DFT results

r2SCAN+rVV10 run on a regular Hf-O bond near the interface of orthorhombic HfO2(100) on amorphous SiO2, 0.6 Å into the orthorhombic HfO2 from interface 1, total charge 0, reaction: Hf-O + H2O → Hf-OH + H-O (remark: one path at one site in one model; a route with other bond changes is lower; not checked against measurements) finished: energy of the transition state relative to the neutral site alone and H2O in the gas = 0.01 eV
HSE06 run on normal, non-defective Si-O bond near the interface of HfO2/SiO2 on silicon(110), 1.0 Å into the amorphous SiO2 from interface 1, the upper (110) face of Si against SiO2, total charge 0, reaction: among the atoms of Si-O + H2O, a step that breaks O-H and forms O-H, O-Hf and Si-O (remark: one path at one site in one model; a more direct path may be much lower; an end point may not be fully relaxed; may include a change elsewhere in the stack; not checked against measurements) finished: energy of the transition state relative to the neutral site alone and H2O in the gas = 1.09 eV